First-principles data

Calculations on Ba2OS (space group Cmc2_1, no. 36) with r2SCAN+rVV10 yield an electron effective mass of 0.57 m0.
Calculations on Ba2MgRhO6 (space group Fm-3m, no. 225) with r2SCAN yield an electron effective mass of 1.00 m0.
Calculations on Na3AgZr2Se6 (space group C2/m, no. 12) with r2SCAN yield an electron effective mass of 0.88 m0.
With r2SCAN, we obtain for ordered K0.25Li0.75US3 (space group Im-3, no. 204) an electron effective mass of 7.60 m0.
Calculations on mcconnellite (cuprous chromite) with r2SCAN+U yield an electron effective mass of 0.99 m0.
Calculations on CsCl-type sodium chloride with r2SCAN yield an electron effective mass of 0.39 m0.
With r2SCAN, we obtain for Sc4Zr3O12 (scandium zirconate) (space group P1, no. 1) an electron effective mass of 4.80 m0.
Calculations on RaEuHfSnO6 (space group F-43m, no. 216) with r2SCAN yield an electron effective mass of 0.34 m0.